Computed values

Formula	Symmetry	System	Method	Remark	Result	experiment
In3GaSb4	I-42m	-	r2SCAN+rVV10	-	calculated density 5.67 g/cc; formation energy with respect to competing phases 5 meV atom⁻¹; cohesive energy 2.97 eV per atom	-
Al4 Gd5 Mg1	P4/mmm	-	r2SCAN	-	total magnetic moment per atom 0.00 μB/atom	-
Ga2 Ge2 O7	C2/c	-	r2SCAN	-	E_f -1.88 eV per atom	-
As1 Be2 P3 Si2	C2	-	G₀W₀@r2SCAN (with r2SCAN's spin-orbit coupling added)	-	calculated lowest direct G₀W₀ quasiparticle gap including SOC 2.02 eV; calculated minimum direct gap minus fundamental gap from G0W0 with spin-orbit coupling 0.11 eV	-
ThSi2-type yttrium disilicide	-	(112)-oriented surface	r2SCAN	-	γ_surf 0.65 J/m^2	-
O20 Sn3 Ti7	Cmmm	In_Sn	the study of a defect (r2SCAN, against HSE06's band edges)	-	formation energy of the defect with the Fermi level at mid-gap, under growth conditions that favour it 0.42 eV	-
Cd5 Hg1 O6	C2/m	-	r2SCAN	94% if the elements aren't told apart	dominant facet family's share of the equilibrium crystal shape (ECS) area 64 %	-
Ag8 Ga7 O16 Ti1	R-3m	(01-15)-oriented surface	r2SCAN	-	γ_surf 0.85 J/m^2	-
Ca3Tl2Ge3	Pnma	-	r2SCAN	-	total magnetic moment per atom 0.00 μB/atom	-
Nb4 O13 Sr4 Ta2	I4/mmm	(001)-oriented surface	r2SCAN	-	γ_surf 0.74 J/m^2	-
C7 V8	P4₃32	dilute Sc impurity	r2SCAN	-	solution energy of Sc -0.94 eV; Sc dissolution enthalpy under solute-saturated conditions 0.45 eV; Sc impurity relaxation volume Ω_rel 5.8 Å^3	-
B2 Ir2 La1	Fddd	-	r2SCAN+rVV10	-	total magnetic moment per atom 0.00 μB/atom	-
Ho1 Sb1 Te3	R-3m	-	r2SCAN+D4	-	bulk elastic modulus 26 GPa	-
NiGe64	R-3m	-	r2SCAN	-	bulk elastic modulus 71 GPa	-
K4BaI6	R-3c	(10-10) surface	r2SCAN+rVV10	-	γ_surf 0.19 J/m^2	-
chalcopyrite zinc tin arsenide	I-42d	-	r2SCAN	-	electronic part of the relative permittivity at the r²SCAN level 13.98	electronic permittivity = 13 (in the basal plane)
Ba4 La1 O5	I4	-	r2SCAN+rVV10	-	calculated density 6.39 g/cc; formation energy with respect to competing phases 17 meV atom⁻¹; cohesive energy 5.64 eV per atom; N(E_F) 0.21 per eV per atom	-
Ag2MoBr6	R-3	-	r2SCAN+rVV10	-	shear modulus 9 GPa; Young modulus 24 GPa	-
Li3 Pa1 S4	P2/c	-	r2SCAN+rVV10	-	electron DOS mass 18.10 mₑ; valence-band DOS effective mass 3.53 mₑ; minimum CB to CB+1 separation ΔE_min around the CBM 0.00 eV; effective electron mass m_n* in the direction of lowest mass 10.54 mₑ; splitting between the spin-up and spin-down conduction band minima 0.00 eV; energy of the next band above the CBM at the same k-point, relative to the CBM 0.09 eV	-
LaPd3Pt2	P6/mmm	-	r2SCAN	-	bulk elastic modulus 158 GPa	-
monoclinic lithium carbonate	-	-	r2SCAN	-	E_f -2.02 eV per atom	formation enthalpy = -1215.5 kJ/mol (monoclinic, 298 K)
Hf5 N2	C2/c	-	LDA	-	bulk elastic modulus 183 GPa	-
Mo1 N6 Ti5	C2/m	-	r2SCAN	-	shear modulus 181 GPa; Young modulus 454 GPa	-
Bi2 In1 Sr1	P4/mmm	-	r2SCAN+rVV10	-	calculated density 8.41 g/cc; formation energy with respect to competing phases 56 meV atom⁻¹; cohesive energy 2.94 eV per atom; N(E_F) 0.37 per eV per atom	-